DFT results

1. InGaZnO4 in the amorphous state, O atom (bonded to 1 In, 1 Ga and 2 Zn; 3.23 Å from the defect) at interstitial H (charge +1; as a hydroxyl; nearest metals Ga at 2.4 Å, Ga at 2.6 Å, In at 2.7 Å, In at 2.8 Å and In at 2.8 Å): r2SCAN meta-GGA (remark: not checked against measurements; a learned potential made the glass; without the cell's charged background, about 0.2 eV higher per unit of positive charge; with the core hole its sign may differ) initial-state O 1s binding-energy shift (relative to its element's mean in the defect-free film) -0.07 eV, initial-state O 1s binding-energy shift (relative to the same atom without the defect) 0.11 eV
2. amorphous phase of In-Ga-Zn-O with 1:1:4 cation stoichiometry, O atom (bonded to 1 Ga and 3 Zn; 3.36 Å from the defect) at interstitial H (charge -1; as H on metal; nearest metals Zn at 1.7 Å, Zn at 1.8 Å, Zn at 2.2 Å, Zn at 2.7 Å and Zn at 2.9 Å): r2SCAN meta-GGA (remark: not checked against measurements; a learned potential made the glass; usually not the lowest form at this charge; without the cell's charged background, about 0.2 eV higher per unit of positive charge; with the core hole its sign may differ) initial-state O 1s binding-energy shift (relative to its element's mean in the defect-free film) 0.15 eV, initial-state O 1s binding-energy shift (relative to the same atom without the defect) 0.23 eV
3. amorphous phase of In-Ga-Zn-O with 10:1:1 cation stoichiometry, O atom (bonded to 3 In; 2.77 Å from the defect) at an O vacancy holding one H (charge -1; as H on metal; the missing O was bonded to 3 In; nearest metals In at 2.1 Å, In at 2.2 Å, In at 2.4 Å, Ga at 2.9 Å and In at 3.5 Å): r2SCAN meta-GGA (remark: not checked against measurements; a learned potential made the glass; it may ionize in a larger cell; metals trap two of the electrons, and in HSE06 such forms are almost never as stable as charge +1; includes a lasting rearrangement of the glass; without the cell's charged background, about 0.2 eV higher per unit of positive charge; with the core hole its sign may differ) initial-state O 1s binding-energy shift (relative to its element's mean in the defect-free film) -0.38 eV, initial-state O 1s binding-energy shift (relative to the same atom without the defect) -0.08 eV